formula & system & theory & remark & mean phonon-defect scattering rate from the mass change alone (2 THz) [ns⁻¹] & mean phonon-defect scattering rate from the mass change alone (3 THz) [ns⁻¹] & mean phonon-defect scattering rate from the mass change alone (4 THz) [ns⁻¹] & mean phonon-defect scattering rate from the mass change alone (6 THz) [ns⁻¹] & mean phonon-defect scattering rate from the mass change alone (8 THz) [ns⁻¹] & mean phonon-defect scattering rate from the mass change alone (12 THz) [ns⁻¹] \\
\hline
4H-SiC & substitutional Rh on the Si site (RhSi), 4H polytype, hexagonal (h) Si site, charge +1, no free-carrier scattering, 1e20 defects/cm³ & HSE06 (partly with r2SCAN force constants) + T-matrix and Boltzmann transport & the same calculation in r2SCAN missed its lab check on dopants that give free carriers; from a small supercell, whose images affect the defect strongly & 0.63 & 4.5 & 26 & 360 & 88 & 64 \\